Simulation summary

At the r²SCAN+rVV10 shifted to the HSE06 gap level, thallium strontium lanthanum bromide (TlSrLaBr6) (space group P-31c, No. 163) shows a direct absorption onset at α = 1 μm⁻¹ of 4.97 eV, a calculated absorption onset relative to the band gap of 0.41 eV, a direct absorption onset at α = 10 μm⁻¹ of 5.25 eV, an α_dir(589 nm) of 0.00 per μm and a photovoltaic efficiency limit of a 0.5 μm film from direct optical transitions of 0.0 %.

At the r²SCAN+rVV10 level, RbScSe2 (space group P63/mmc) shows an energy separation between the two highest valence bands of 0.00 eV.

At the r2SCAN meta-GGA level, calcium iridium zinc silicide (CaIrZnSi2) (space group I-4m2, No. 119) shows an Ir 5d electron count per atom (filled states) of 8.3, a band center ε_5d − EF of occupied Ir states of -3.18 eV, a Zn 3d electron count per atom (filled states) of 9.9, a band center ε_3d − EF of occupied Zn states of -7.96 eV, a Si 3p electron count per atom (filled states) of 3.4 and a band center ε_3p − EF of occupied Si states of -3.79 eV.

According to r2SCAN meta-GGA, the Ti-Fe-Al compound Ti2Fe3Al (space group P63/mmc, No. 194) has a ρλ along the worst axis of 26.1 ×10⁻¹⁶ Ω m² and a transport spin polarization Pt of 36 %.

At the HSE06 hybrid DFT level, CdCs2Br2Cl2 (space group I4/mmm, No. 139) shows a calculated minimum direct energy gap of 4.30 eV and a calculated electronic band gap Eg with SOC included of 3.97 eV.

According to r2SCAN meta-GGA, niobium oxide (NbO2) (space group C2, No. 5) has an absorptive part of the interband relative permittivity at 3 eV of 3.5 and an absorptive part of the interband relative permittivity at 5 eV of 4.0.

At the r2SCAN meta-GGA level, the Ba-Mg-Al compound BaMgAl (space group C2/m, No. 12) shows a volume of 34.0 Å³ per atom.

According to r²SCAN+U, lanthanum aluminum titanium oxide (La3Al2TiO9) (space group C2/m, No. 12) has a Ti 3d electron count per atom (filled states) of 2.1, a centroid of the occupied Ti 3d PDOS (E_VBM = 0) of -4.09 eV, an O 2p electron count per atom (filled states) of 5.0 and a centroid of the occupied O 2p PDOS (E_VBM = 0) of -5.29 eV.

At the r2SCAN meta-GGA level, potassium molybdenum oxide (K2MoO4) (space group C2/m, No. 12) shows a mean atoms-in-molecules (AIM) charge on K of 0.88 e, a mean atoms-in-molecules (AIM) charge on Mo of 2.66 e and a mean atoms-in-molecules (AIM) charge on O of -1.10 e.

At the r²SCAN shifted to the HSE06 gap level, Ag8SeF6 (space group R-3, No. 148) shows a static refractive index n(0) of 2.44, a high-frequency dielectric constant of 5.96, a n at 589 nm of 2.51, a Δn (long-wavelength limit) of 0.018, a birefringence Δn at 589 nm of 0.406 and a direct absorption onset at α = 1 μm⁻¹ of 1.03 eV.

According to r2SCAN meta-GGA, Zn (space group P63/mmc, No. 194) has a ΔEf of 0.01 eV atom⁻¹.

According to r2SCAN meta-GGA, the Sc-Zn-Al compound Sc5ZnAl4 (space group P4/mmm, No. 123) has a volume of 19.0 Å³ per atom.

At the r2SCAN meta-GGA level, Sr2YPt4Sn3 (space group P-4m2) shows a density of states at the Fermi energy of 0.42 per eV per atom.

At the r2SCAN meta-GGA level, Y3CmZr4O14 (space group R-3m, No. 166) shows a distance to the convex hull of 42 meV per atom, a cohesive energy (E_coh) of 7.32 eV atom⁻¹, a ρ of 6.26 g/cc, a total moment μ_tot of 7 μB per formula unit and a formation energy per atom including spin-orbit coupling of -3.745 eV atom⁻¹.

According to r²SCAN+rVV10 shifted to the HSE06 gap, Rb3SmHo2Te6 (space group C2/m) has an index of refraction at 589 nm for light polarized perpendicular to the ab-plane of 2.57, a refractive index along the b axis at 589 nm of 2.85 and an index of refraction along a at a wavelength of 589 nm of 2.85.

According to r²SCAN+U, NiBi2TeO8 (space group Cmmm, No. 65) has a first-neighbor distance r(Te–O) of 1.94 Å, a first-neighbor distance r(Ni–O) of 1.99 Å and a first-neighbor distance r(Bi–O) of 2.15 Å.